{"compound": "fluorite CdF2", "space_group": "Fm-3m, no. 225", "method": "PBE", "hole mass (harmonic mean over directions) [m_e]": 2.949}
{"compound": "rorisite (CaFCl)", "space_group": "P4/nmm, no. 129", "system": "+2.4% (100) biaxial strain", "method": "AM05", "remark": "doubtful", "hole mass (harmonic mean over directions) [m_e]": 1.504}
{"compound": "Cs2Pb2ClBr5", "space_group": "Fmm2, no. 42", "system": "-1.6% (010) biaxial strain", "method": "PBEsol", "hole mass (harmonic mean over directions) [m_e]": 0.227, "energy relative to the unstrained cell [meV/atom]": 2.488, "mean in-plane stress, positive in tension [GPa]": -0.666}
{"compound": "Sr2CaHf2O7", "space_group": "I4mm, no. 107", "method": "PBE+U", "hole mass (harmonic mean over directions) [m_e]": 1.392}